First-principles data

When gaseous WCl4(OH) (name: tetrachloro(hydroxo)tungsten) is calculated with ωB97M-V//ωB97X-D3(BJ) (remark: not checked against measurements), the vertical ionization potential is 8.90 eV, the adiabatic ionisation potential (AIP) is 8.55 eV, the E(neutral) − E(anion) with both at the neutral equilibrium geometry is 2.98 eV, the adiabatic electron affinity is 3.28 eV and the vertical detachment energy of the anion is 3.58 eV.
We ran ωB97M-V//ωB97X-D3(BJ) on gaseous TeO3 (name: tellurium trioxide) (remark: not checked against measurements) and found that its vertical ionization potential is 12.37 eV and its E(neutral) − E(anion) with both at the neutral equilibrium geometry is 2.53 eV.
We ran ωB97M-V//ωB97X-D3(BJ) on gaseous NbO(OH)2 (name: dihydroxooxoniobium) (remark: not checked against measurements) and found that its vertical ionization potential is 7.99 eV, its adiabatic ionisation potential (AIP) is 7.66 eV, its E(neutral) − E(anion) with both at the neutral equilibrium geometry is 0.79 eV, its adiabatic electron affinity is 0.96 eV and its vertical detachment energy of the anion is 1.06 eV.
When gaseous Al(OSiH3) (name: (siloxo)aluminium) is calculated with PBE0-D3(BJ)//ωB97X-D3(BJ) (remark: not checked against measurements), the vertical ionization potential is 9.02 eV and the adiabatic ionisation potential (AIP) is 8.82 eV.
When gaseous BFBr (name: bromofluoroboron) is calculated with B2GP-PLYP-D3(BJ)//ωB97X-D3(BJ) (remark: not checked against measurements), the vertical ionization potential is 9.20 eV, the E(neutral) − E(anion) with both at the neutral equilibrium geometry is 0.79 eV, the adiabatic electron affinity is 1.54 eV and the vertical detachment energy of the anion is 2.99 eV.
When gaseous GaH3(NCMe) (name: (acetonitrile)trihydridogallium) is calculated with r2SCAN-D4//ωB97X-D3(BJ) (remark: not checked against measurements), the vertical ionization potential is 9.43 eV, the adiabatic ionisation potential (AIP) is 8.45 eV, the adiabatic electron affinity is 0.41 eV and the vertical detachment energy of the anion is 1.84 eV.
We ran B2GP-PLYP-D3(BJ)//ωB97X-D3(BJ) on gaseous [AlMe2Cl]2 (name: chlorodimethylaluminium dimer) and found that its vertical ionization potential is 9.53 eV and its adiabatic ionisation potential (AIP) is 8.84 eV.
When gaseous VCl3(SH) (name: trichloro(sulfanyl)vanadium) is calculated with CCSD(T)//ωB97X-D3(BJ) (remark: not checked against measurements; a large triples correction), the vertical ionization potential is 8.80 eV, the adiabatic ionisation potential (AIP) is 8.73 eV, the E(neutral) − E(anion) with both at the neutral equilibrium geometry is 3.00 eV, the adiabatic electron affinity is 3.46 eV and the vertical detachment energy of the anion is 3.82 eV.
We ran ωB97M-V//ωB97X-D3(BJ) on gaseous NiCl2(NMe3) (name: dichloro(trimethylamine)nickel) (remark: not checked against measurements; spin-contaminated) and found that its vertical ionization potential is 9.81 eV.
When gaseous WO2Br (name: bromodioxotungsten) is calculated with r2SCAN-D4//ωB97X-D3(BJ) (remark: not checked against measurements), the vertical ionization potential is 9.85 eV, the adiabatic ionisation potential (AIP) is 9.27 eV, the E(neutral) − E(anion) with both at the neutral equilibrium geometry is 2.19 eV, the adiabatic electron affinity is 2.35 eV and the vertical detachment energy of the anion is 2.45 eV.
When gaseous AsOF3 (name: trifluorooxoarsenic) is calculated with CCSD(T)//ωB97X-D3(BJ) (remark: not checked against measurements), the vertical ionization potential is 13.02 eV, the adiabatic ionisation potential (AIP) is 12.21 eV, the E(neutral) − E(anion) with both at the neutral equilibrium geometry is 0.32 eV, the adiabatic electron affinity is 1.84 eV and the vertical detachment energy of the anion is 4.07 eV.
We ran r2SCAN-D4//ωB97X-D3(BJ) on gaseous HfF3(NH2) (name: amidotrifluorohafnium) (remark: not checked against measurements) and found that its vertical ionization potential is 10.37 eV, its adiabatic ionisation potential (AIP) is 9.81 eV, its adiabatic electron affinity is 0.09 eV and its vertical detachment energy of the anion is 1.71 eV.